First-principles data

Within GGA-PBE, tetragonal intermetallic Mn<sub>3</sub>Co<sub>3</sub>Pt<sub>2</sub> in P4mm, No. 99 (remark: not the ground state) is found to have a calculated VBM–CBM gap of 0.00 eV.